formula & symmetry & case & functional & remark & result \\
\hline
Mo & Im-3m, cubic & [01-1] step (for a miscut toward (111)) on the (211) surface, unreconstructed, monatomic step, from vicinal (322), terrace width 9.0 Å & LDA on rescaled PBEsol geometries & the same calculation in r2SCAN+rVV10 missed its lab check; depends on the convention for the terraces' area, here their perpendicular projection & step formation energy per period 354 meV; step formation energy per length 80.4 meV/Å \\
ScNi2In & Fm-3m, cubic & - & RPBE + Boltzmann transport with electron-phonon scattering & the same calculation in r2SCAN missed its lab check on Hall coefficients for a constant mean free path & ordinary weak-field Hall coefficient at 295 K (negative if electron-like) 0.687 ×10⁻¹⁰ m³/C; phonon-limited Hall mobility at 295 K 4.5 cm²/(V s) \\
α-PbO2-type TiO2 with 1 Ge substituted for Ti per 16 formula units & - & sp. gr. C2, zero external stress & r²SCAN+rVV10 & not checked against measurements; the α-PbO2-type cell's phonons weren't tested & shortest lattice constant 4.524 Å; middle lattice constant 4.878 Å; longest lattice constant 5.483 Å; volume per formula unit 30.25 Å³; largest displacement from an ideal site 0.07 Å \\
the aqueous equilibrium [Sn(H2O)5]²⁺ + C3H3N2⁻ ⇌ [Sn(C3H4N2)(OH)(H2O)2]⁺ + 2 H2O & - & ligand, in any protonation state: pyrazole & r²SCAN-D4/SMD//B3LYP-D4 with 12 explicit outer waters & the same calculation in ωB97M-V/SMD missed its lab check; the method's mean absolute error on like measurements is 1.9 log units & log10 of the binding constant at 25 °C 11.0 \\
Sc-doped monoclinic HfO2 (P21/c) with Sc on 12.5% of cation sites and charge-compensating vacancies on 3.12% of O sites & - & epitaxially strained to the (001) plane of the polar phase at +2% biaxial strain, in its own lowest-energy orientation, single Hf28Sc4O62 SQS & r²SCAN+rVV10 & - & volume per cation site 34.38 Å³; mean in-plane stress (positive if tensile) 0.3 GPa \\
H2O on the (001) face of fluorinated monoclinic HfO2 with 7.6 bridging F/nm² & - & non-dissociative adsorption, θ = 0.95 nm⁻² & RPA@PBEsol//r²SCAN+rVV10 & not checked against measurements; one of several forms of this termination; the surface is metastable, as it has a lower form & adsorption energy (negative if bound) -1.21 eV \\
SiMe3F adsorbed on bare Co(0001) & - & non-dissociative adsorption, θ = 1.19 nm⁻² & r²SCAN+rVV10 & at best metastable, as a reacted form is lower in r2SCAN+rVV10 & net Bader charge on the adsorbate -0.06 e; work function change on adsorption -1.10 eV; magnitude of the adsorbate's Hirshfeld spin moment 0.04 μB \\
amorphous In-Zn oxide (In:Zn = 1:2) & - & nearest metal to an H on metal at an O vacancy holding one H (charge +1) & r2SCAN meta-GGA & such values missed their lab check; a learned potential made the glass; some sites include a lasting rearrangement of the glass & size of the quadrupole coupling C_Q of ⁶⁷Zn (mean over 5 sites where that is Zn) 21.8 MHz; size of the quadrupole coupling C_Q of ⁶⁷Zn (lowest of 5 sites where that is Zn) 17.8 MHz; size of the quadrupole coupling C_Q of ⁶⁷Zn (highest of 5 sites where that is Zn) 27.6 MHz; scatter (1σ) of the size of the quadrupole coupling C_Q of ⁶⁷Zn (over 5 sites where that is Zn) 4.5 MHz \\
Al2O3/SiO2 on a (001)-oriented silicon substrate & - & O atom (bonded to 2 Si at 1.63 to 1.65 Å with an angle of 150°; 1.7 Å from the defect's centre; 0.1 Å into the amorphous SiO2 from the Si/SiO2 interface at the channel's lower face) at a Si dangling bond (backed by two Si and one O) (charge 0; spin moment 1 μB; 0.5 Å into the Si from the Si/SiO2 interface at the channel's lower face) in a stack & r²SCAN ΔSCF on HSE06 geometries & atoms' shifts narrowly missed their lab check; one small model of the interface; the mean of any spin-split line & core-level O 1s binding-energy shift (relative to the mean line inside the amorphous SiO2 on the channel's upper face without the defect) -1.43 eV \\
HF adsorbed on Ni-terminated δ-Ni2Si(100) (axes b < a < c) & - & - & rev-vdW-DF2 & - & zero-point energy change on adsorption 0.03 eV; net Bader charge on the adsorbate -0.06 e; work function change on adsorption (one adsorbate per 1.05 nm²) 0.12 eV; highest harmonic wavenumber of the adsorbate 3400 cm-1 \\
Si & - & Re in an interstitial position (Re_i), charge 0, spin 1/2, about D2 symmetry, nucleus: Si with 4 Si at 2.35 to 2.36 Å, 4.5 Å from the atom with the most spin, mean of 4 alike, the lower in isotropic coupling's size of 2 such & HSE06 hybrid DFT & sensitive to the k-mesh; the isotropic part lacks core polarization & isotropic ²⁹Si hyperfine coupling a -11.9 MHz; axial ²⁹Si hyperfine coupling b (A∥ = a + 2b) -0.48 MHz \\
molybdenum–barium neutral-atom pair in isolation & - & lowest state found, E(AB) − E(A) − E(B) & scalar-relativistic LDA & not checked against measurements & interaction energy (0.35 Å apart) 8767.7 eV; interaction energy (0.4 Å apart) 6038.7 eV; interaction energy (0.45 Å apart) 4349.0 eV; interaction energy (0.5 Å apart) 3224.2 eV; interaction energy (0.6 Å apart) 1834.5 eV; interaction energy (0.7 Å apart) 1059.2 eV \\
As-doped Cu(111) (one substitutional As in the topmost layer) & - & - & rev-vdW-DF2 & this method missed its lab check on pure metals & substitution energy (As taken from gaseous AsH3 minus 3/2 H2, Cu returned to solid Cu) -1.60 eV; segregation energy (from the like site 4.1 Å deep, negative if this site is favored) -1.07 eV \\
Mn at the Σ3(111)[1-10] coherent twin boundary in fcc Rh & - & replacing Rh, 1.33 solute atoms per nm² & DFT (PBEsol) & - & magnetic moment of the Mn solute 2.89 μB \\
β-Si3N4(0001) with Cl and NH coverages of 6.0 and 6.0 nm⁻² & - & reaction Mo(CO)6 → Mo(CO)5* + CO, 1.50 nm² supercell, gas pressure 10 Pa & transition-state theory on optB88-vdW//r²SCAN+rVV10 & not checked against measurements & log10 of the rate constant of desorption of the gaseous product in s⁻¹ (250 °C) 12.9 \\
the fcc Ir(111) / 4 atomic planes of hcp Re(0001) / fcc Ir(111) junction & - & listed from the bottom up, strained by up to 1%, close-packed rows parallel, the two leads aligned & r2SCAN meta-GGA & an idealized interface & interlayer spacing (between the Re and the upper Ir) 2.16 Å; shortest Re-Ir distance (between the Re and the upper Ir) 2.68 Å \\
calcium–iron neutral-atom pair in isolation & - & lowest state identified, spin-unrestricted SCF & scalar-relativistic r²SCAN & - & net number of unpaired spins (0.2 Å apart) 2; net number of unpaired spins (0.25 Å apart) 2; net number of unpaired spins (0.3 Å apart) 2; net number of unpaired spins (0.35 Å apart) 2; net number of unpaired spins (0.4 Å apart) 2; net number of unpaired spins (0.45 Å apart) 2 \\
SOCl2 adsorbed on hydroxylated monoclinic ZrO2(-111), with 4.5 bridging OH per nm² & - & coverage 0.75 per nm², intact & RPBE-D3//r²SCAN+rVV10 & not checked against measurements; at best metastable, as a reacted form is lower in r2SCAN+rVV10 & adsorption energy (negative if bound) -0.58 eV \\
CH4 on the fluorinated rutile SnO2(110) surface carrying 4.7 terminal and 4.7 bridging F atoms per nm² & - & non-dissociative adsorption, θ = 0.78 nm⁻² & HSE06-D3//r²SCAN+rVV10 & not checked against measurements; depends on the slab's thickness & adsorption energy (negative if bound) -0.17 eV \\
hydroxylated α-cristobalite SiO2(101) with 4.9 single silanols per nm² & - & reaction O-SiH3* + N2H4 → O-SiH2(NHNH2)* + H2 (co-reactant's ligand exchange; following O-H* + SiH3(NiPr2) → O-SiH3* + HNiPr2; the grafted Si is bonded to one O of the surface), A = 1.63 nm² per surface cell & transition-state theory on RPBE//r²SCAN+rVV10 & r2SCAN+rVV10 missed its lab check on barriers; a higher saddle may lie on the way & log10 of the rate constant of crossing the barrier in s⁻¹ (from the adsorbed state, 300 °C) -0.8; log10 of the rate constant of crossing the barrier in s⁻¹ (from the adsorbed state, 400 °C) 1.1 \\
an isolated pair of neutral Mg and Pt atoms & - & lowest electronic state found, head-on collision, by centre-of-mass energy & scalar-relativistic ωB97M-V & not checked against measurements & distance of closest approach (at 300 eV) 0.783 Å; distance of closest approach (at 1000 eV) 0.553 Å; distance of closest approach (at 3000 eV) 0.3825 Å \\
one Ru atom on a free-standing 1H-WSe2 sheet with an O impurity on one Se site of the upper surface & - & - & HSE06+rVV10 on r²SCAN+rVV10 geometries & not checked against measurements; a trap on the path costs more to leave; assumes that the spin changes freely & barrier to pass through the sheet from where it lands (from above) 1.40 eV; barrier to pass through the sheet from where it lands (from below) 1.51 eV \\
gas-phase reaction Fe(acac)2 + H2O → Fe(OH)(acac) + Hacac & - & acac: acetylacetonato & PBE0-D3(BJ) & not checked against measurements & reaction enthalpy at 298 K 101.3 kJ/mol; reaction entropy at 298 K and 1 bar 63 J/(mol K) \\
polar Pca2₁ phase of HfO2 with 3.12 cat.% Sr and compensating vacancies on 1.56% of O sites & - & biaxially strained (+1%) (001) film, single Hf31SrO63 SQS, coherent polarization reversal, O-crossing path through Pbcm (cation planes traversed) & r²SCAN+rVV10 & - & volume per cation site (at the transition state) 32.90 Å³; calculated band gap (at the transition state) 3.7 eV \\